First-principles data

| crystal | space group | theory | result |
|---|---|---|---|
| TaPd₃ | Fmmm | LDA | near-Fermi-level density of states (DOS, window half-width ≈ 0.4 eV) 0.403 states/eV per atom |
| AlGaNb₂O₈ | Cm | EV93 | relative permittivity εr (electronic contribution, averaged over directions) 4.214; isotropically averaged refractive index n(λ → ∞) 2.053 |